{"formula": "monoclinic Te3SeO8", "sg": "C2", "xc": "r²SCAN", "remark": "doubtful: the cell and its end members may not have kept one structure", "alloy formation enthalpy from the P41212 parent compounds TeO2 and SeO2 [meV per atom]": 1.846}
{"formula": "monoclinic TeSe3O8", "sg": "C2", "xc": "r2SCAN+D3(BJ)-ATM", "remark": "doubtful: it includes the strain energy of another functional's geometry", "alloy formation enthalpy from the P41212 parent compounds TeO2 and SeO2 [meV per atom]": -12.59}